formula; symmetry; system; theory; remark; result
FeSb2(010); Pnnm, #58; 16.1 Å thick film; LDA; doubtful; average DOS within approximately ±0.2 eV of the Fermi level 0.660 states/eV per atom
Mg4Zr5(100); I4/mmm, #139; 18.8 Å thick film; r²SCAN; -; average DOS within approximately ±0.2 eV of the Fermi level 1.067 states/eV per atom
MnCo2Al3(110); P4/mmm, #123; 4.0 Å thick film; r²SCAN; -; "average DOS within approximately ±0.2 eV of the Fermi level 0.441 states/eV per atom; spin polarisation in the vicinity of the Fermi level -8.25 %; largest single-site spin moment (m_max) 4.114 μ_B"
La3BiSe2; P-3m1; (10-10) surface, 15.2 Å film; r²SCAN+D3(BJ)-ATM; -; average DOS within approximately ±0.2 eV of the Fermi level 0.538 states/eV per atom
TaNb2CrN2(100); P4/nmm, #129; 6.1 Å thick film; r²SCAN; -; average DOS within approximately ±0.2 eV of the Fermi level 0.752 states/eV per atom
LaAuZnAs2; P3m1; -; GGA-PBEsol; -; average DOS within approximately ±0.2 eV of the Fermi level 0.065 states/eV per atom
FeCo5Ni2(100); I4/mmm, #139; 8.7 Å thick film; r²SCAN; -; "average DOS within approximately ±0.2 eV of the Fermi level 0.898 states/eV per atom; spin polarisation in the vicinity of the Fermi level -65.77 %; largest single-site spin moment (m_max) 3.163 μ_B"
Mg2Ti4CN(11-20); P-3m1, #164; 6.1 Å thick film; r²SCAN; -; average DOS within approximately ±0.2 eV of the Fermi level 0.869 states/eV per atom